DFT results

| crystal | space group | theory | remark | excess enthalpy over a mechanical mixture of P21/m TeOSe and P21/m TeOS [meV atom⁻¹] |
|---|---|---|---|---|
| Te2O2SeS | Pm | rev-vdW-DF2 | doubtful: it relaxed to a cell whose proportions differ from the given one's by over 8% | 2.453 |